Computed values

Compound, Case, Functional, Remark, Reaction enthalpy at 298 K [eV]
the reaction MoOCl4(g) + Si2Cl6(g) + 6 H2(g) → MoSi2(s) + 10 HCl(g) + H2O(g), -, ωB97M-V with measured sublimation enthalpies and rev-vdW-DF2's formation energy of the solid, this method missed its lab check, 1.69
the reaction 1/3 [CuI]3(g) + 1/8 Si2H6(g) → Cu(s) + 1/4 SiI4(g) + 3/8 H2(g), -, ωB97M(2) with measured sublimation enthalpies, the same calculation in ωB97M-V missed its lab check, -0.13
reaction MoCp2Cl2(g) + 5 O2(g) → Mo(s) + Cl2(g) + 10 CO(g) + 5 H2(g), -, ωB97M(2) with measured sublimation enthalpies, the same calculation in ωB97M-V missed its lab check, -10.61
"reaction Ni(PF3)4(g) + 2 SiH3N(CH3)2(g) → NiSi2(s) + 2 HN(CH3)2(g) + 4 PF3(g) + 2 H2(g), per Ni(PF3)4 consumed", -, ωB97M-V with measured sublimation enthalpies and rev-vdW-DF2's formation energy of the solid, this method missed its lab check, 0.35
reaction Ru(acac)3(g) + 3 Al(C2H5)3(g) → RuAl(s) + 2 Al(C2H5)2(acac)(g) + 3/4 CHCCCH(g) + 5 C2H4(g) + 2 CO(g) + 21/4 H2(g), acac: acetylacetonate, ωB97M(2) with measured sublimation enthalpies and rev-vdW-DF2's formation energy of the solid, the same calculation in ωB97M-V missed its lab check, 3.18
reaction Ir(C2H4)2(acac)(g) + 1.528 B2H6(g) → Ir(s) + 1/2 Hacac(g) + 11/6 CH3CHCH2(g) + CO(g) + 55/18 BH3(g), "Hacac: acetylacetone (enol), acac: acetylacetonate", ωB97M(2) with measured sublimation enthalpies, the same calculation in ωB97M-V missed its lab check, 2.99
reaction Co(Me-amd)2(g) + 2 SiH3N(CH3)2(g) → CoSi2(s) + 2 CH3CHNCH3(g) + 2 CH3NCH2(g) + 2 HCN(g) + 5 H2(g), "Me-amd: N,N'-dimethylacetamidinate", ωB97M(2) with measured sublimation enthalpies and rev-vdW-DF2's formation energy of the solid, the same calculation in ωB97M-V missed its lab check, 3.14
"W(CH3)6/CH3CH(CH3)OH process for W, W(CH3)6(g) + 3 CH3CH(CH3)OH(g) → W(s) + 3 CH3C(CH3)O(g) + 6 CH4(g)", -, ωB97M(2) with measured sublimation enthalpies, the same calculation in ωB97M-V missed its lab check, -5.32